1. the Al-terminated θ-CuAl2(110) / 8.2 Si atoms per nm² / Al2-terminated θ-CuAl2(110) junction, listed from the bottom up, close-packed rows parallel: r2SCAN + Landauer transport (remark: this method missed its lab check on sharp joins of pure metals; an idealized interface) specific resistance 0.761 fΩ m², mean probability of electron backscattering at the interface 40.5 %, Landauer conductance per unit area 0.5323 ×10¹⁵ S/m²
2. Σ13 (320)[001] symmetric tilt grain boundary in CsCl-type RhAl: r2SCAN + Landauer transport (remark: this method missed its lab check on pure metals' clean boundaries) specific resistance 3.98 fΩ m², mean probability of electron backscattering at the interface 62.8 %, Landauer conductance per unit area 0.1580 ×10¹⁵ S/m²
3. the CsCl-type RuSi(110) / 7 atomic planes of N-terminated rock-salt TiN(111) / CsCl-type RuSi(110) junction, listed from the bottom up, matched at 7:11:7 surface cells, strained by up to 2.6%, each crystal's close-packed rows turned from the last one's by 17° then 17°: PBEsol + Landauer transport (remark: the same calculation in r2SCAN missed its lab check on sharp joins of pure metals; an idealized interface) specific resistance 6.84 fΩ m², mean probability of electron backscattering at the interface 74.1 %, Landauer conductance per unit area 0.1083 ×10¹⁵ S/m²
4. the asymmetric 85° grain boundary (1 -1 0 1)/(-5 6 -1 -7) in hcp Ru: PBEsol + Landauer transport (remark: the same calculation in r2SCAN missed its lab check) specific resistance 0.634 fΩ m², average electron reflection coefficient, incident from the (1 1̄ 0 1) grain 50.6 %, average electron reflection coefficient, incident from the (5̄ 6 1̄ 7̄) grain 51.4 %, Landauer conductance per unit area 0.8048 ×10¹⁵ S/m²
5. face-centred cubic Cu(001) / C / face-centred cubic Cu(001) stack with C at 7 × 10¹⁴ cm⁻², listed from the bottom up, close-packed rows parallel: PBEsol + Landauer transport (remark: the same calculation in r2SCAN missed its lab check on sharp joins of pure metals; an idealized interface) specific resistance 0.491 fΩ m², mean probability of electron backscattering at the interface 35.3 %, Landauer conductance per unit area 0.7201 ×10¹⁵ S/m²
6. asymmetric 61.9° grain boundary (1 -5 5)/(-7 -1 1) (Σ17) in bcc Mo: LAK + Landauer transport (remark: the same calculation in r2SCAN missed its lab check; a form of nearly equal energy has another resistance) specific resistance 1.02 fΩ m², average electron reflection coefficient, incident from the (1 5̄ 5) grain 53.1 %, average electron reflection coefficient, incident from the (7̄ 1̄ 1) grain 55.8 %, Landauer conductance per unit area 0.5308 ×10¹⁵ S/m²
7. the fcc Cu(111) / 4 atomic planes of fcc Al(111) / fcc Cu(111) junction, listed from the bottom up, matched at 9:7:9 surface cells, strained by up to 1%, each crystal's close-packed rows turned from the last one's by 19° then 19°, the two leads aligned: r2SCAN + Landauer transport (remark: this method missed its lab check on sharp joins of pure metals; an idealized interface) specific resistance 0.228 fΩ m², mean probability of electron backscattering at the interface 20.3 %, Landauer conductance per unit area 0.8910 ×10¹⁵ S/m²
8. bcc molybdenum (110) junction with an approximately 7 Å thick melt-quenched MoO₃ film at the interface, the lowest in energy of 3 small samples, listed from the bottom up, close-packed rows parallel: r2SCAN + Landauer transport (remark: this method missed its lab check on sharp joins of pure metals; a learned potential made the glass; the film has reacted with the leads) specific resistance 8.19 fΩ m², mean probability of electron backscattering at the interface 90.5 %, Landauer conductance per unit area 0.1104 ×10¹⁵ S/m²
9. Σ3 (112)[1-10] symmetric tilt grain boundary in fluorite NiSi2: PBEsol + Landauer transport (remark: the same calculation in r2SCAN missed its lab check on pure metals' clean boundaries) specific resistance 1.80 fΩ m², mean probability of electron backscattering at the interface 51.8 %, Landauer conductance per unit area 0.2881 ×10¹⁵ S/m²
10. symmetric tilt grain boundary (104)[010] of C11b-type MoSi₂: r2SCAN + Landauer transport (remark: this method missed its lab check on pure metals' clean boundaries; sensitive to the cell, as the crystal has few channels; may not be converged) specific resistance 13.8 fΩ m², mean probability of electron backscattering at the interface 65.4 %, Landauer conductance per unit area 0.04745 ×10¹⁵ S/m²
11. Σ17 (530)[001] symmetric tilt grain boundary in bcc W: PBEsol+SOC + Landauer transport (remark: the same calculation in r2SCAN missed its lab check) specific resistance 1.63 fΩ m², mean probability of electron backscattering at the interface 56.1 %, Landauer conductance per unit area 0.3441 ×10¹⁵ S/m²
12. the bcc Mo(001) / bcc W(001) junction, listed from the bottom up, strained by up to 0.3%, close-packed rows parallel: PBEsol + Landauer transport (remark: the same calculation in r2SCAN missed its lab check; an idealized interface) specific resistance 0.221 fΩ m², 1 − T̄ for electrons incident from the lower Mo (T̄ = mean transmission probability) 30.8 %, R̄ (incident from top W) 8.13 %, Landauer conductance per unit area 0.8813 ×10¹⁵ S/m²
13. Σ75 (7-51)[11-2] symmetric tilt grain boundary in CsCl-type NiAl: PBEsol + Landauer transport (remark: the same calculation in r2SCAN missed its lab check on pure metals' clean boundaries; may depend on the cell's size) specific resistance 0.592 fΩ m², mean probability of electron backscattering at the interface 38.0 %, Landauer conductance per unit area 0.6422 ×10¹⁵ S/m²
14. N-decorated interface (3.3 N/nm²) between two Si-terminated fluorite CoSi₂(111) crystals, listed from the bottom up, close-packed rows parallel, the two leads aligned: PBEsol + Landauer transport (remark: the same calculation in r2SCAN missed its lab check on sharp joins of pure metals; an idealized interface; may not be converged; a lower structure may exist) specific resistance 1.36 fΩ m², mean probability of electron backscattering at the interface 53.2 %, Landauer conductance per unit area 0.3917 ×10¹⁵ S/m²
15. Σ13 (320)[001] symmetric tilt grain boundary in rock-salt TiN: PBEsol + Landauer transport (remark: the same calculation in r2SCAN missed its lab check on pure metals' clean boundaries) specific resistance 1.03 fΩ m², mean probability of electron backscattering at the interface 56.2 %, Landauer conductance per unit area 0.5452 ×10¹⁵ S/m²
16. 56° (1 0 2)/(4̄ 3 2̄) asymmetric grain boundary in MnP-type NiSi: LAK + Landauer transport (remark: the same calculation in r2SCAN missed its lab check on pure metals' clean boundaries; a lower structure may exist) specific resistance 2.67 fΩ m², average electron reflection coefficient, incident from the (1 0 2) grain 60.2 %, average electron reflection coefficient, incident from the (4̄ 3 2̄) grain 62.2 %, Landauer conductance per unit area 0.2292 ×10¹⁵ S/m²